DFT results

crystal, case, functional, remark, initial-state contribution to the In 1s binding energy shift from the average over In atoms in the defect-free film [eV], "In 1s binding energy shift in the initial-state approximation, relative to the same atom without the defect [eV]"
a-InGaZnO₄ (cooling rate 270 K/ps), "In atom (bonded to 6 O; 3.69 Å from the defect) at interstitial H (charge -1; as H on metal; nearest metals Ga at 1.6 Å, Zn at 2.5 Å, Zn at 2.8 Å, Ga at 3.1 Å and Ga at 3.2 Å)", DFT-r2SCAN, "not checked against measurements; a learned potential made the glass; usually not the lowest form at this charge; without the cell's charged background, about 0.2 eV higher per unit of positive charge; with the core hole its sign may differ", 0.04, -0.10